Simulation summary

Formula, Case, Method, Remark, Quadrupole coupling C_Q of ¹⁷O [MHz], Field-gradient asymmetry η
low-density a-InGaZnO4 model with ρ = 5.53 g·cm⁻³, "O atom (bonded to 1 Ga and 2 Zn; 3.27 Å from the defect) at an O vacancy (charge 0; the missing O was bonded to 1 Ga and 2 Zn; nearest metals Zn at 1.7 Å, Ga at 1.9 Å, Zn at 2.5 Å, Zn at 3.3 Å and Ga at 3.8 Å)", r2SCAN meta-GGA, such values missed their lab check; a learned potential made the glass; it may ionize in a larger cell, 5.13, 0.42